wurtzite ZnO, Pd substitutional on Zn, charge -1, spin 1/2, about Cs symmetry, nucleus: Zn with 4 O at 1.95 to 1.98 Å, 2.96 Å from the atom with the most spin, mean of 2 alike
functional: r2SCAN on HSE06 geometries
quadrupole coupling eQVzz/h of ⁶⁷Zn: -6.50 MHz
net spin on the atom (in its Voronoi cell): 0.010 electrons

B diffusion along the Σ7 (321)[-111] symmetric tilt grain boundary in bcc Mo
functional: RPBE
remark: the same calculation in r2SCAN missed its lab check
activation energy including any defect formation (along [-111]): 0.74 eV
activation energy including any defect formation (along [1-45]): 3.21 eV
activation energy in the easiest direction minus the bulk's: -0.46 eV
activation energy in the easiest direction minus the bulk's, plus the segregation energy: -3.07 eV

aminated monoclinic HfO2(001) (3.8 bridging NH2/nm², 3.8 bridging OH/nm²) after adsorption of 7.6 HF/nm², removal of one surface atom as HfF4(g), in-plane supercell area: 1.05 nm2
functional: rev-vdW-DF2//r2SCAN+rVV10
remark: not checked against measurements; a rebuilt layer, which a real surface needn't reach; an upper bound; the starting surface has a lower form
removal energy (at the easiest site found, with any ligands taken from the surface): 5.23 eV

amorphous indium gallium oxide with an atomic In:Ga ratio of 3:1, Ga atom (bonded to 5 O; to 6 O without the defect; 2.10 Å from the defect) at an O vacancy (charge 0; the missing O was bonded to 3 In and 1 Ga; nearest metals In at 1.8 Å, In at 2.0 Å, Ga at 2.1 Å, In at 2.7 Å and Ga at 3.7 Å)
functional: HSE06 on r2SCAN geometries
remark: such values missed their lab check; a learned potential made the glass; it may ionize in a larger cell
quadrupole coupling C_Q of ⁷¹Ga: 13.8 MHz

pristine (110) face of NiAl, ordered monolayer of the phosphonic acid C18H39O3P (R-PO(OH)2 → RPO3* + H2, R = octadecyl), areal density 4.33 nm⁻², 1-molecule supercell
functional: rev-vdW-DF2
remark: this kind of calculation missed its lab check; such changes were mostly too negative
change in work function on coating: -2.02 eV

the reaction MoCl4* + SiI3* → MoCl3* + SiClI3* on Mo/Si-terminated tetragonal MoSi2(110)
functional: harmonic transition-state theory on r2SCAN+rVV10//rev-vdW-DF2
remark: the same calculation in rev-vdW-DF2 missed its lab check on barriers
log10 of the forward rate constant in s⁻¹ (200 °C, per site at unit coverages): -1.3
log10 of the forward rate constant in s⁻¹ (300 °C, per site at unit coverages): 1.3
log10 of the forward rate constant in s⁻¹ (400 °C, per site at unit coverages): 3.0
log10 of the backward rate constant in s⁻¹ (300 °C, per site at unit coverages): 8.2

Si(111) with one Cl on each top Si atom, etch step (*Si)3SiCl + Br(g) → (*Si)2SiBrCl + *Si• (Br• breaking the Si-Si back bond), in-plane supercell area: 1.15 nm2
functional: HSE06-D3(BJ)//r2SCAN+rVV10 with a CCSD(T) cluster correction
remark: not checked against measurements; without the halogen atom's spin-orbit coupling
adsorption energy before reaction (negative if bound): -0.16 eV
reaction energy (from the separated reactants to the product): 0.58 eV

the reaction CH3CH2CH2CH3* → CH3CH2CH2CH2* + H* on Si/Ti-terminated C54-TiSi2(131) (axes a < b < c)
functional: rev-vdW-DF2
remark: the barrier may be too low, as DFT didn't follow the whole path
C-H distance in the transition state (breaking bond): 1.79 Å
magnitude of the transition state's imaginary frequency (rigid slab): 228 cm-1
net Bader charge on the adsorbate in the transition state: -0.69 e
zero-point correction to the forward barrier: -0.19 eV

pristine β-Ga2O3(010), C atom (bonded to 2 H, C and S) of intact adsorbed EtSH, surface coverage 0.73 nm⁻²
functional: HSE06 ΔSCF on r2SCAN+rVV10 geometries
remark: not checked against measurements; the surface is metastable, as it has a lower form; at best metastable, as a reacted form is lower
core-level C 1s binding-energy shift (relative to C bonded to 2 H, C and S in gaseous EtSH): 0.24 eV

nitrogen on the silicon site near the Si3N4/silicon(001) interface, distance from interface 1 into the Si: 2.1 Å
functional: r2SCAN
remark: one site in one model; one charge is only metastable; includes a wider rearrangement of the stack; the same calculation in HSE06 missed its lab check
transition level above valence band of Si (-1/-2): 0.83 eV

bare Cu(111), Ru atom (bonded to 5 C, and to 2 Cu of the surface) of intact adsorbed tricarbonyl(1,3-cyclohexadiene)ruthenium, coverage 1.14 per nm²
functional: PBEsol ΔSCF on r2SCAN+rVV10 geometries
remark: not checked against measurements; partly dissociated, with a bond stretched by over 18%; at best metastable, as a reacted form is lower; less sure for a transition metal in a compound
core-level Ru 3d5/2 binding-energy shift (relative to Ru bonded to 7 C in gaseous Ru(chd)(CO)3, after adding the adsorbate-free surface's work function): -2.06 eV

4H-SiC, Si-site vacancy complexed with a Mg substitutional on Si, on two quasi-cubic Si lattice sites, total spin moment 1 μB in the +1 charge state and 0 μB in the 0 charge state
functional: HSE06
remark: the spin is unsure; may be a broken-symmetry spin state; the same atoms are lower as another defect; such barriers missed their lab check, and real ones can be far lower
classical capture barrier from the configuration-coordinate curves (hole capture at charge 0): 0.00 eV
Marcus capture barrier (hole capture at charge 0): 0.00 eV

zinc blende BP, N interstitial, q = -1, defect density 1×10²⁰ cm⁻³, without phonon-carrier scattering
functional: PBEsol (partly with r2SCAN force constants) + T-matrix and Boltzmann transport
remark: the same calculation in r2SCAN missed its lab check on dopants that give free carriers; from a small supercell, whose images affect the defect strongly; rough, as an atom is too loosely held to be harmonic
mean phonon-defect scattering rate (1.5 THz): 0.071 ns⁻¹
mean phonon-defect scattering rate (2 THz): 26 ns⁻¹
mean phonon-defect scattering rate (3 THz): 0.88 ns⁻¹
mean phonon-defect scattering rate (4 THz): 2.7 ns⁻¹
mean phonon-defect scattering rate (6 THz): 57 ns⁻¹
mean phonon-defect scattering rate (8 THz): 76 ns⁻¹

B4C (space group Cm), Te on C's site, on the 2a site with 6 B neighbours at a mean 1.74 Å
functional: r2SCAN with HSE06 band edges
remark: a further charge may be stable
highest stable charge: 2 e
lowest stable charge: -2 e

amorphous indium gallium oxide with an atomic In:Ga ratio of 1:2, Ga atom (bonded to 5 O at 1.87 to 2.13 Å), defect-free, melt-quenched sample 3
functional: r2SCAN
remark: such values missed their lab check; a learned potential made the glass
quadrupole coupling C_Q of ⁷¹Ga: -17.5 MHz
field-gradient asymmetry η: 0.79

amorphous gallium zinc oxide with an atomic Ga:Zn ratio of 1:1, O atom (bonded to 1 Ga and 2 Zn at 1.82 to 1.95 Å) (the 3rd highest in coupling of 3 such), defect-free, melt-quenched sample 5
functional: r2SCAN
remark: such values missed their lab check; a learned potential made the glass
quadrupole coupling C_Q of ¹⁷O: 3.96 MHz
field-gradient asymmetry η: 0.06

bare Ru(0001), band of the bend of CH bonded to two C and Co (the 5th highest in wavenumber of 6 such; 2 modes per cell) at the reacting site after the step CoCp(CO)2 → Co(C5H5)(CO)* + CO*, 1.0 nm² cell
functional: PBEsol
remark: such values missed their lab check in r2SCAN+rVV10; the product may have lower forms
harmonic wavenumber (intensity-weighted mean): 888 cm-1

the reaction CF4* → CF3* + F* on Rh(100)
functional: RPBE//rev-vdW-DF2
remark: the program warned about an electronic state
activation barrier from the adsorbed reactant: 1.86 eV
energy of the transition state relative to the gas-phase reactant: 1.94 eV

Si (Fd-3m) with In on 0.781% of the Si sites (3.9×10²⁰ cm⁻³), periodic array of neutral dopants, at the undoped r2SCAN lattice, no spin-orbit coupling
functional: TASK on r2SCAN geometries
remark: not checked against measurements
band velocity relative to the undoped band's (corrected for the array's band folding, at the Fermi surface): 0.90
spectral weight kept by the unfolded band (at the Fermi surface): 73 %
share of the band on In (at the Fermi surface): 8.4 %
share of the band on the replaced atom before doping (at the Fermi surface): 0.8 %

the reactant complex of the gas-phase abstraction Rh(EtCp)(chd) + H → Rh(cyclo[CH2CHCHCHCHCH])(EtCp) + H2, doublet; chd: 1,3-cyclohexadiene
functional: PW6B95-D3(BJ)//ωB97X-D3(BJ)
remark: not checked against measurements
enthalpy at 298 K relative to the separated reactants: -107.9 kJ/mol

an O vacancy near the interface of HfO2 on GaN(0001), 3.5 Å into the amorphous HfO2 from interface 2, the N face, (000-1), of GaN against HfO2, at a site bonded to 4 Hf
functional: HSE06
remark: one site in one model; one charge is only metastable; the glass itself may hold the carrier; includes a wider rearrangement of the stack; a nearby site is lower; a lower state of another sort isn't counted; not converged with the cell's size; a lower structure may be missing; this method missed its lab check; includes rebonding
mass-weighted displacement ΔQ between the charge states (+2/0): 30.0 amu^½ Å

Ge(110) surface with Cl termination, reaction SiH3(g) + Cl* → SiH3Cl(g) (abstraction by a radical) at a surface Ge atom, 1.36 nm² simulation cell
functional: HSE06-D3(BJ)//r2SCAN+rVV10
remark: r2SCAN+rVV10 missed its lab check on barriers; includes the strain of a crowded layer; no saddle was found
overall barrier (largest rise from any state to a later one, desorption included): 0.41 eV

Ta(110) at a terrace loading of 0.8 F/nm², etch step *TaF4 + *F → TaF5(g) (the Ta is an adatom, and takes F from the terrace), in-plane supercell area: 1.23 nm2
functional: r2SCAN+rVV10
remark: not checked against measurements; a higher saddle may lie on the way; other bonds change too
activation barrier: 1.16 eV
reverse barrier (from the adsorbed products): 0.77 eV
overall barrier (largest rise from any state to a later one, desorption included): 3.65 eV

amorphous gallium zinc oxide with an atomic Ga:Zn ratio of 5:1, Ga atom (with a share of the trapped electrons; neighbours O at 1.84, 1.91 and 1.94 Å; nearest metal Ga at 2.40 Å; 3.2 Å from the defect) at interstitial H (charge -1; as a hydroxyl; nearest metals Ga at 2.5 Å, Ga at 2.8 Å, Ga at 2.8 Å, Ga at 2.8 Å and Zn at 3.2 Å)
functional: r2SCAN ΔSCF
remark: not checked against measurements; a learned potential made the glass; metals trap two of the electrons; without the cell's charged background, about 0.2 eV higher per unit of positive charge
core-level Ga 2p binding-energy shift (relative to its element's mean in the defect-free film): -0.41 eV

first transition state for breaking the Si-N bond of the cluster SiF3-NHSi(OH)3 (modelling silicon nitride) by water in aqueous solution, 3 further explicit waters, in pure water, associative path; at this point: Si-O forms
functional: B3LYP-D4/C-PCM
Si-N distance (bond to the leaving group): 1.666 Å
magnitude of the imaginary frequency: 40 cm-1
Si-O distance (forming bond): 3.236 Å
angle between the forming bond and the bond to the leaving group: 66 degrees

the gas-phase dissociation GaCl2(hfac) → GaCl(hfac) + Cl, hfac: hexafluoroacetylacetonato
functional: r2SCAN-D4//ωB97X-D3(BJ)
remark: not checked against measurements
bond dissociation energy at 0 K: 4.33 eV

clean (111)A surface of InP with 2×2 reconstruction, reaction PH2C(CH3)3(g) → PHC(CH3)3* + H* (dissociative adsorption; PHC(CH3)3 goes to the In atom and H to the P atom) at two bonded surface atoms (bare In and bare P), 1.80 nm² simulation cell
functional: transition-state theory on r2SCAN+rVV10
remark: this method missed its lab check on barriers
log10 of the rate constant of crossing the barrier in s⁻¹ (from the adsorbed state, 400 °C): 5.2
log10 of the rate constant of crossing the barrier in s⁻¹ (from the adsorbed state, 550 °C): 6.6
log10 of the rate constant of crossing the barrier in s⁻¹ (from the adsorbed state, 700 °C): 7.6

α-cristobalite SiO2(101) surface with 4.9 single silanol groups per nm², band of the O-H stretch of hydrogen-bonded OH bonded to Al and Si (one mode per cell) at the reacting site after the step Al-O-H* + Hf(NMe2)4 → Al-O-Hf(NMe2)3* + HNMe2 (earlier: AlMe3 monomer binds at O-H and loses Me as CH4, then H2O replaces the grafted group's Me with OH, releasing CH4 (twice)), slab model with a cell area of 1.6 nm²
functional: r2SCAN+rVV10
remark: not checked against measurements; the product may have lower forms
infrared intensity (per cell, field normal to the surface): 0.2 km/mol

P63mc phase of AlN incorporating 1.3×10²¹ As atoms per cm³ in place of 2.78% of its N atoms, periodic dopants in the neutral charge state, lattice vectors of the r2SCAN-relaxed undoped host, spin-orbit effects omitted
functional: r2SCAN
remark: not checked against measurements
calculated band gap of the undoped host: 4.882 eV
calculated gap between the doped cell's filled and empty bands (at the sampled k-points): 3.782 eV

amorphous gallium zinc oxide with an atomic Ga:Zn ratio of 1:5, Zn atom (bonded to 4 O; 3.81 Å from the defect) at an O vacancy (charge 0; the missing O was bonded to 1 Ga and 2 Zn; nearest metals Ga at 1.5 Å, Zn at 1.5 Å, Zn at 2.2 Å, Zn at 3.2 Å and Zn at 3.6 Å)
functional: LAK on r2SCAN geometries
remark: such values missed their lab check; a learned potential made the glass
quadrupole coupling C_Q of ⁶⁷Zn: 28.3 MHz

second transition state in the aqueous cleavage of the Si-C bond of Si(OH)2F-CH2SiH3 (a cluster model of SiC or SiCO) by two HF, 3 further explicit waters, etchant at 1 mol/L, its parts already together, associative path; at this point: Si-F forms and 3 H transfers
functional: ωB97M-V/SMD//B3LYP-D4
Si-C Wiberg bond order (bond to the leaving group): 0.73
intrinsic atomic orbital charge on the central Si: 1.85 e
intrinsic atomic orbital charge on the leaving C: -1.10 e
Si-F Wiberg bond order (forming bond): 0.22

Re4/Co(0001), lowest-energy isomer identified, without surface reaction
functional: RPBE
remark: the same calculation in r2SCAN+rVV10 missed its lab check
binding energy per atom against isolated adatoms (positive if bound): 1.44 eV
energy to detach one atom as an isolated adatom: 2.15 eV
energy per atom relative to the bulk metal: 1.77 eV
binding energy per atom against free atoms (positive if bound): 5.28 eV
energy to split into adsorbed clusters of 2 and 2 atoms: 2.75 eV